[HSE06@PBE] rhombohedral ordered Cd0.75Zn0.25Te0.25S0.75 (R3m, rhombohedral): calculated electronic band gap = 1.68 eV